DFT results

r²SCAN on r²SCAN+rVV10 geometries run on Si(100)-(2×1) slab with one OH at the same end of every dimer in a row and one H at the opposite end, reacted CF2 (turned into CHF2 (with H from the slab, on O)), adsorbate coverage of 0.85 per nm² (remark: other products may be lower) finished: ΔE_vac relative to the adsorbate-free surface = 0.49 eV
r²SCAN on r²SCAN+rVV10 geometries run on α-cristobalite SiO2(101) with 4.9 Q³ silanols/nm², adsorbed product of the step Hf-O-H* + AlMe3 → Hf-O-AlMe2* + CH4 (earlier: HfCl4 binds at O-H and loses Cl as HCl, then H2O replaces the grafted group's Cl with OH, releasing HCl (three times)), adsorbate coverage of 0.61 per nm² (remark: the product may have lower forms) finished: ΔE_vac relative to the adsorbate-free surface = -0.40 eV
r²SCAN on r²SCAN+rVV10 geometries run on bare monoclinic-phase HfO2 (-111) substrate, intact adsorbed B2H6, adsorbate coverage of 0.76 per nm² (remark: at best metastable, as a reacted form is lower) finished: ΔE_vac relative to the adsorbate-free surface = -0.26 eV
r²SCAN on r²SCAN+rVV10 geometries run on hydroxylated α-Al2O3(0001) surface with 15.3 bridging OH groups per nm², adsorbed product of the step O-H* + SiMe3Cl → O-SiMe3* + HCl, adsorbate coverage of 0.73 per nm² (remark: the product may have lower forms) finished: ΔE_vac relative to the adsorbate-free surface = 0.28 eV
r²SCAN on r²SCAN+rVV10 geometries run on non-crystalline InGaZnO4 carrying 6.9 OH per nm² of surface, intact adsorbed SiMe3(NHSiMe3), adsorbate coverage of 0.86 per nm² (remark: one small patch, and a learned potential made the glass; the surface is metastable, as it has a lower form) finished: ΔE_vac relative to the adsorbate-free surface = -0.33 eV